Calculated properties

RPBE//rev-vdW-DF2 run on *CH3CCH → *CH2CCH + *H over Rh(100) (remark: not checked against measurements) finished: reaction energy (each species adsorbed separately) = 0.20 eV
rev-vdW-DF2//r2SCAN+rVV10 run on initially bare diamond(100), with symmetric dimers (2×1), after adsorbing 1.0 HCl per nm², removal of one surface atom as CCl(g), 1.01 nm² surface cell (remark: not checked against measurements; an upper bound; its electronic state is in doubt; r2SCAN+rVV10's magnetism here may be an artefact) finished: removal energy (at the easiest site found, with any ligands taken from the surface) = 8.79 eV
r2SCAN+rVV10 run on ZrO2 in the tetragonal P42/nmc structure with K replacing 6.25% of the cations, charge-balanced by vacancies on 4.69% of the O sites, cell and ions relaxed to zero stress, single Zr30K2O61 SQS cell (remark: this method missed its lab check; a more distorted form of the stress-free polar phase is lower; the tetragonal cell is distorted, and is tetragonal only on average; nearer to cubic than to tetragonal) finished: energy relative to the polar Pca21 phase = -64.4 meV per formula unit
PBE0-D3(BJ)/SMD//B3LYP-D4 run on the aqueous reaction Br2 + AlCl2(AsH2)(H2O) → AsH2Br + AlBrCl2(H2O), undissociated molecules at 1 mol/L in pure water, no explicit solvent (remark: checked against only a few measurements) finished: Gibbs energy of reaction at 25 °C = -242.1 kJ/mol
rev-vdW-DF2 run on bare Pt(111), ordered monolayer of the phosphonic acid C11H23O3P (R-PO(OH)2 → RPO3H* + ½ H2, R = undec-10-enyl), 3.75 molecules per nm², 1 per cell (remark: not checked against measurements) finished: reaction energy per molecule (from the uncoated surface and the gas, negative if favourable) = -1.62 eV, reaction energy per area (from the uncoated surface and the gas, negative if favourable) = -6.1 eV/nm², work function of the uncoated surface = 5.99 eV
HSE06 on r2SCAN geometries run on cubic In2O3 (space group Ia-3) in which Br replaces 2.08% of the O atoms (9.5×10²⁰ cm⁻³), periodic neutral impurities, r2SCAN lattice of the undoped host, spin-orbit coupling neglected (remark: not checked against measurements) finished: shift on doping of the lowest level into which the valence band edge splits = -0.106 eV, spectral weight of the lowest level into which the valence band edge splits = 10 %, shift on doping of the second-lowest level into which the valence band edge splits = -0.024 eV, spectral weight of the second-lowest level into which the valence band edge splits = 74 %, shift on doping of the third-lowest level into which the valence band edge splits = 0.098 eV, spectral weight of the third-lowest level into which the valence band edge splits = 8 %
B3LYP-D4/C-PCM with no outer waters run on aqueous species Cd(C2H8N2)(OH)(H2O)2⁺, distorted trigonal bipyramidal, singlet, ligand bound by 2 amine N; ligand, in any protonation state: ethylenediamine finished: highest harmonic wavenumber = 3839 cm-1
RPBE run on a single Cr adatom on Ti(0001) (remark: the same calculation in r2SCAN+rVV10 missed its lab check on barriers; the search for paths was incomplete) finished: hopping diffusion barrier in the easiest direction = 0.010 eV
LAK on r2SCAN geometries run on a-In–Ga–Zn–O with cation ratio In:Ga:Zn = 3:1:1, O atom (bonded to 3 In; 3.66 Å from the defect) at an O vacancy holding one H (charge -1; as H on metal; the missing O was bonded to 2 In and 2 Zn; nearest metals Zn at 1.9 Å, In at 2.2 Å, In at 2.3 Å, Zn at 2.3 Å and Zn at 3.0 Å) (remark: such values missed their lab check; a learned potential made the glass; it may ionize in a larger cell; metals trap two of the electrons, and in HSE06 such forms are almost never as stable as charge +1) finished: quadrupole coupling C_Q of ¹⁷O = 5.27 MHz
LAK on r2SCAN geometries run on amorphous ternary oxide containing indium and zinc in a mole ratio of 1 to 3, In atom (with a share of the trapped electrons; neighbours O at 2.19, 2.23, 2.28, 2.35 and 2.39 Å; nearest metal Zn at 2.67 Å; 1.93 Å from the defect) at an O vacancy holding one H (charge -1; as H on metal; the missing O was bonded to 2 In and 2 Zn; nearest metals Zn at 1.9 Å, In at 1.9 Å, Zn at 2.1 Å, In at 2.4 Å and Zn at 2.7 Å) (remark: such values missed their lab check, which had only other elements; a learned potential made the glass; it may ionize in a larger cell; metals trap two of the electrons, and in HSE06 such forms are almost never as stable as charge +1) finished: quadrupole coupling C_Q of ¹¹⁵In = -285 MHz, field-gradient asymmetry η = 0.56
ωB97X-D3(BJ) run on the transition state of the gas-phase oxidative addition Rh(EtCp) + H2S → RhH(EtCp)(SH), triplet path, step 1 of 2 finished: magnitude of the imaginary frequency = 381 cm-1, total Hirshfeld charge on the first reactant's atoms = -0.09 e, net spin population on the first reactant's atoms = 1.90
rev-vdW-DF2 run on hydroxylated wurtzite ZnO(0001), with 5.6 bridging OH per nm², band of the Zn-O stretch of O bonded to Hf and Zn (mixed with the Zn-O stretch of OH bonded to Hf and Zn; one mode per cell) at the reacting site after the step O-H* + HfCl4 → O-HfCl3* + HCl, 1.1 nm² cell (remark: such values missed their lab check in r2SCAN+rVV10; the slab has an unscreened polarization field; the product may have lower forms) finished: harmonic wavenumber = 448 cm-1
r2SCAN with half a core hole run on amorphous Ga2O3, mean spectrum of 8 random O atoms, defect-free quenched configuration #6, spectral broadening 1 eV, measured ZnO peak used as the energy calibration standard (remark: not checked against measurements; a learned potential made the glass) finished: peak cross-section of the O K-edge absorption (1st of 2 peaks) = 0.98 Mb, peak cross-section of the O K-edge absorption (2nd of 2 peaks) = 1.07 Mb
r²SCAN run on amorphous ternary oxide containing indium and gallium in a mole ratio of 1 to 2, Ga atom (bonded to 4 O; 3.48 Å from the defect) at an O vacancy (charge +2; the missing O was bonded to 3 Ga; nearest metals Ga at 1.8 Å, Ga at 2.1 Å, Ga at 2.8 Å, In at 3.1 Å and Ga at 3.5 Å) (remark: not checked against measurements; a learned potential made the glass; without the cell's charged background, about 0.2 eV higher per unit of positive charge; with the core hole its sign may differ) finished: initial-state Ga 1s binding-energy shift (relative to its element's mean in the defect-free film) = -0.01 eV, initial-state Ga 1s binding-energy shift (relative to the same atom without the defect) = -0.17 eV
HSE06 run on monoclinic ZrO2, substitutional molybdenum impurity at the zirconium site, charge +1, spin 1/2, about C1 symmetry, nucleus: Zr with 7 O at 2.03 to 2.28 Å, 3.32 Å from the atom with the most spin (remark: hardly checked against measurements for such a metal; the isotropic part is numerically unsure by about 3 MHz; the isotropic part lacks core polarization) finished: principal ⁹¹Zr hyperfine value (smallest in size) = -4.46 MHz, principal ⁹¹Zr hyperfine value (middle in size) = -4.93 MHz, principal ⁹¹Zr hyperfine value (largest in size) = -6.53 MHz
HISS run on rutile TiO2 in P42/mnm, substitutional iron impurity at the titanium site, total magnetic moment 4 μB for q = 0 and 5 μB for q = -1 (remark: a lower electronic state was found; depends on the cell's size; such barriers missed their lab check, and real ones can be far lower) finished: classical capture barrier from the configuration-coordinate curves (electron capture at charge 0) = 0.60 eV, Marcus capture barrier (electron capture at charge 0) = 0.91 eV
r²SCAN run on extra rhodium atom in H-free silicon oxycarbide glass containing 9% C, lowest-energy site per supercell, averaged over supercells (remark: not checked against measurements; the glass is a bond-switching model) finished: transition level above valence band (+2/+1) = 0.24 eV, transition level above valence band (+1/0) = 2.12 eV, transition level above valence band (0/-1) = 3.05 eV
HISS run on sapphire (Al2O3), substitutional fluorine impurity at the oxygen site paired with the hydrogen interstitial, μ_tot(q = +3) = 1 μB, μ_tot(q = +2) = 0 μB, q = +3 in a metastable atomic configuration (remark: the pair isn't bound at some charges; such values missed their lab check) finished: relaxation energy (charge +3, from the geometry of charge +2) = 1.58 eV, Huang Rhys factor (charge +3, from the geometry of charge +2) = 23, effective phonon energy (charge +3, along the +3/+2 configuration coordinate) = 60 meV, relaxation energy (charge +2, from the geometry of charge +3) = 1.74 eV, Huang Rhys factor (charge +2, from the geometry of charge +3) = 24, effective phonon energy (charge +2, along the +3/+2 configuration coordinate) = 65 meV
harmonic transition-state theory on r2SCAN+rVV10//rev-vdW-DF2 run on the reaction CH3I* → CH3* + I* on Al-terminated Ni2Al3(10-11) (remark: the same calculation in rev-vdW-DF2 missed its lab check on barriers) finished: log10 of the forward rate constant in s⁻¹ (200 °C) = 11.4, log10 of the forward rate constant in s⁻¹ (300 °C) = 11.6, log10 of the forward rate constant in s⁻¹ (400 °C) = 11.8, log10 of the backward rate constant in s⁻¹ (300 °C, per site at unit coverages) = -11.2, log10 of the reaction probability per collision from the gas (300 °C) = 0.0
HSE06+D3(BJ) run on near-interface V_O, amorphous Al2O3 on 1L MoS2, at a depth of 3.7 Å in amorphous Al2O3 from interface 1, 3-fold coordinated by Al (remark: one site in one model) finished: net spin moment (charge state +1) = 1 μB, shortest distance across the vacancy, Al-Al (charge state +1) = 3.23 Å, largest Hirshfeld spin of one atom, on Al (charge state +1) = 0.36 μB
rev-vdW-DF2 run on SiCl4 adsorbed on Ni-terminated δ-Ni2Si(100) (axes b < a < c) precovered with 22.9 Ni per nm², surface cell area 1.05 nm² finished: net Bader charge on the adsorbate = -0.03 e, work function change on adsorption = -0.69 eV, highest harmonic wavenumber of the adsorbate = 600 cm-1
r2SCAN+rVV10 with HSE06 band edges run on 1T-HfS2 in P-3m1, interstitial Ti (remark: a lower state may be missing; the guest may have taken a host atom's site; a further charge may be stable) finished: highest stable charge = 4 e
PBE0-D3(BJ)//ωB97X-D3(BJ) run on metathesis reaction SnCl2 + SiH2Cl2 → SnHCl + SiHCl3 in the gas phase (remark: not checked against measurements; the saddle lies below the separated products) finished: activation enthalpy at 298 K (from separated reactants, singlet path) = 47.8 kJ/mol
HSE06 run on Ga vacancy near the interface of Al2O3 on In0.5Ga0.5As(001) with As surface termination, depth 8.4 Å in In0.5Ga0.5As from interface 2, the lower (001) In0.5Ga0.5As face, As-terminated, in contact with Al2O3, bonded to 4 As (remark: one site in one model; one charge is only metastable; the defect moves or rebonds away from this site; not converged with the cell's size; this method missed its lab check; includes rebonding) finished: mass-weighted displacement ΔQ between the charge states (+1/-3) = 24.0 amu^½ Å
rev-vdW-DF2 run on bare (0001)-oriented Ru, band of the twist of CH2 bonded to C and three Ru (mixed with the rock of CH3 bonded to C; one mode per cell) at the reacting site before the step Et* → CH2=CH2* + H* (earlier: Et is adsorbed alone), cell area 1.0 nm² (remark: such values missed their lab check in r2SCAN+rVV10) finished: harmonic wavenumber = 1310 cm-1
r2SCAN molecular dynamics run on rearranged form of amorphous Si3N4 with F and NH, one impact of a neutral 5 eV H atom, incident along the normal, aimed at a point 0.1 Å from the highest Si atom, on a line that passes 0.69 Å from F 0.6 Å above the top and 0.10 Å from Si 0.8 Å below the top, slab at 0 K, depths below the host's highest atom, negative above it (remark: one trajectory, not a mean; a learned potential made the glass) finished: distance from the projectile to its nearest atom (at 0.3 fs) = 2.86 Å, distance from the projectile to its nearest atom (at 2.3 fs) = 2.25 Å, distance from the projectile to its nearest atom (at 4.4 fs) = 1.67 Å, distance from the projectile to its nearest atom (at 6.6 fs) = 1.16 Å, distance from the projectile to its nearest atom (at 9.5 fs) = 1.06 Å, distance from the projectile to its nearest atom (at 12.3 fs) = 1.61 Å
optB88-vdW//rev-vdW-DF2 run on surface reaction (CH3)2NNH2_ads → N(CH3)2_ads + NH2_ads on Mo(110) with a Br precoverage of 5.3 × 10¹⁴ atoms/cm², surface cell area 1.12 nm² (remark: the same calculation in rev-vdW-DF2 missed its lab check on clean surfaces' barriers; the layer rearranges into a higher form than its reference, and a lower one may exist; any barrier to entering the layer is left out) finished: energy of the transition state relative to the gas-phase reactant = -0.77 eV
HSE06 ΔSCF on r2SCAN geometries run on amorphous ternary oxide containing indium and gallium in a mole ratio of 2 to 1, O atom (of a hydroxyl; neighbours In at 2.15 Å (which has 5 O), In at 2.18 Å (7 O), In at 2.32 Å (5 O); H at 1.006 Å; 1.01 Å from the defect) at interstitial H (charge -1; as a hydroxyl; nearest metals Ga at 2.4 Å, In at 2.5 Å, In at 2.7 Å, In at 2.7 Å and In at 2.8 Å) (remark: a learned potential made the glass; metals trap two of the electrons, and in HSE06 such forms are almost never as stable as charge +1; without the cell's charged background, about 0.2 eV higher per unit of positive charge) finished: core-level O 1s binding-energy shift (relative to its element's mean in the defect-free film) = 0.63 eV
PBEsol ΔSCF on r2SCAN+rVV10 geometries run on bare θ-TaN(0001), ending in Ta, C atom (in C2H6Si; bonded to 3 H and Si) of reacted SiMe3Cl (split into C2H6Si (on Ta), CH3 (on Ta) and Cl (on Ta)), coverage = 1.12/nm2 (remark: its lab check passed, but had no case like this; the surface is metastable, as it has a lower form; other products may be lower) finished: core-level C 1s binding energy (from the Fermi level, calibrated to one measured line) = 284.14 eV
rev-vdW-DF2 on r2SCAN+rVV10 geometries run on single Ga atom on freestanding 1H-WSe2 monolayer with one Se vacancy in the top Se layer (remark: the same calculation in r2SCAN+rVV10 missed its lab check) finished: energy relative to an adatom on the pristine sheet (at its deepest site) = -0.91 eV
RPBE//r2SCAN+rVV10 run on otherwise clean Ge(001)-(2×1) surface, reaction Ga(CH3)2* → GaCH3* + CH3* (decomposition of an adsorbed fragment; the group's CH3 moves to a surface Ge atom that is three or more bonds from its site, and its Ga atom bonds to a surface Ge atom that is bonded to its site) at neighbouring atoms of two dimers in one row (Ge-Ga(CH3)2 and Ge-CH3), 2.56 nm² surface cell (remark: r2SCAN+rVV10 missed its lab check on barriers; a lower path may exist; the surface rearranged as it relaxed) finished: activation barrier = 0.71 eV, reverse barrier = 0.92 eV
r2SCAN+rVV10 run on a-ZrSiO4, reaction Si-O + NH3 → Si-NH2 + H-O of one molecule with one Si-O bond, for a representative 1.64 Å bond between the Si under attack (bound to 4 O) and the leaving-group O (bound to 1 Si and 2 Zr, at 113° and 132° to the bond) (remark: this method missed its lab check on reaction energies; a learned potential made the glass; other bonds change too; the search is unsure in glasses with a metal) finished: free energy of reaction (each gas at 1 bar, 25 °C) = 1.66 eV, free energy of reaction (each gas at 1 bar, 400 °C) = 2.31 eV, free energy of reaction (each gas at 1 bar, 900 °C) = 3.12 eV